r2SCAN+rVV10 with HSE06 band edges predicts that Y on Al's site in GaAlSb2 [P-4m2] (an ordered alloy) has an only stable charge of 0.00 e.

DD-RSH-CAM gives Ga on Al's site in Al2SbAs [P-4m2] (an ordered alloy) an only stable charge of 0.00 e.

r2SCAN with HSE06 band edges gives Er substituting for Ga in corundum-type Ga2O3 an only stable charge of 0.00 e.

DD-RSH-CAM predicts that S on Se's site in MgZn3Se4 [P-43m] (an ordered alloy) has an only stable charge of 0.00 e.